First-principles data

Q: What does r2SCAN+rVV10 give for SiH2I2 adsorbed on a full inhibitor layer of aniline (bound by aniline → C6H6N* + ½ H2; 5.4 per nm²) on bare Cu(111) (1.48 nm² cell)?
A: The shortest distance from the molecule's I to an inhibitor's H is 3.20 Å, the height of the precursor's Si relative to the undisturbed layer's topmost non-H atom is 3.0 Å and the sum of the Bader net atomic charges over the adsorbed molecule is 0.01 e.